DFT (r2SCAN) gives a neutral Au vacancy in cubic ZrCo4Au [F-43m] (supercell of 24 atoms) an average outward relaxation of the first-neighbor shell around the defect of -0.008 Å and a greatest distance moved by any host atom of 0.039 Å. DFT (r2SCAN) gives the (110) surface of Cs2Pd3S4 [Fmmm] (5.4 Å film) an ionization energy of 3.34 eV. PET-MAD-S 1.6 (machine-learned potential) predicts that the (110) surface of tetragonal TiTa2Ru4Al [P4/mmm] (d_slab = 6.6 Å) has a surface energy of 2.63 J/m². DFT (r2SCAN) gives a neutral Ti vacancy in hexagonal TiNbAlN [P-6m2] (32 atoms per supercell, pure elements as reference) a ΔEf of 3.10 eV. MACE-MPA-0 (machine-learned potential) gives tetragonal BaPt4Si4 [I4/m] an isotropic shear modulus μ (Hill approximation) of 58.18 GPa, a Hill Young's modulus EH of 153.0 GPa, a c11 of 198.5 GPa, a c12 of 98.02 GPa, a c13 of 91.51 GPa and a c33 of 293.4 GPa. BEEF-vdW gives the (11-20) surface of rhombohedral MgLuAlO4 [R3m] (d_slab = 8.4 Å) a theoretical minimum direct energy gap of 3.196 eV. DFT-LDA predicts that TlAt [Fm-3m] has a theoretical energy band gap of 1.61 eV. HISS predicts that the (010) surface of K2PbSSe [P21/m] (10.8 Å film) has a theoretical energy band gap of 2.25 eV. r2SCAN+rVV10 gives a two-dimensional structure of orthorhombic sodium tin bromide [Cmc2_1] (layer count 2) a theoretical minimum direct energy gap of 2.798 eV. TASK gives the (0001) surface of hexagonal Pt3Sn [P6_3/mmc] (d_slab = 6.9 Å) a workfunction of 4.92 eV. hybrid DFT (HSE06) gives tetragonal Ti2TaGe2 [P4/mbm] (remark: doubtful: it includes the strain energy of another functional's geometry) a formation energy from the elements of -0.69 eV per atom. PET-OMat-S (machine-learned potential) gives a substitutional K impurity at the Sr site in tetragonal SrZn2Al6 [P4/mmm] (1 out of 4) a substitutional energy of 1.42 eV. DFT (PBEsol) gives Au substituting for Pt in RuPtAl2 [P4/mmm] (1 in 8) a substitutional energy of 1.60 eV. DFT (PBEsol) gives the (001) surface of cubic TaSn [P2_13] (d_slab = 8.1 Å) a workfunction of 4.22 eV. DFT (r2SCAN) predicts that Pt substituting for Cu in Cu2ZnSnSe4 [I-42m] (1 in 10) has a lattice parameter a of 5.697 Å, a c-axis lattice parameter of 11.46 Å, a mean distance between the dopant and its 4 nearest neighbours of 2.466 Å and a change in average atomic volume of 0.636 %. DFT (PBEsol) predicts that the (110) surface of tetragonal CrZn4 [I4/m] (d_slab = 4.2 Å) has a surface energy of 1.16 J/m². DFT (r2SCAN) gives the (11-20) surface of rhombohedral In3Ga2As2Sb3 [R3m] (d_slab = 4.4 Å) an average nearest-neighbor distance of 2.569 Å, a film thickness t from the outermost nuclear positions of 3.161 Å and a separation of the closest pair of atoms of 2.421 Å. DFT (PBEsol) predicts that a substitutional Cd impurity at the Mg site in hexagonal MgYAu2 [P6_3/mmc] (1 out of 8) has a substitutional energy of 0.41 eV. DFT (PBEsol) predicts that the (001) surface of tetragonal Rh2Pt3 [I4/mmm] (d_slab = 9.7 Å) has a theoretical energy band gap of 0.00 eV. DFT (PBEsol) predicts that the (100) surface of tetragonal FePdNi [I4mm] (d_slab = 5.2 Å) has a workfunction of 4.64 eV. hybrid DFT (HSE06) gives the (11-20) surface of hexagonal Au2CuSn3 [P6_322] (d_slab = 11.1 Å) (remark: doubtful: it includes the strain energy of another functional's geometry) a surface energy of 0.70 J/m². DFT (PBEsol) gives the (110) surface of orthorhombic Ag2GeSiS4 [Pmn2_1] (d_slab = 10.3 Å) an electron affinity χ of 3.71 eV. r2SCAN+rVV10 gives Mg2NiBr6 [C2/m] a volume per atom of 25.5 A^3/atom. hybrid DFT (HSE06) gives the (100) surface of TlHF2 [I4/mcm] (8.8 Å film) a theoretical minimum direct energy gap of 4.950 eV.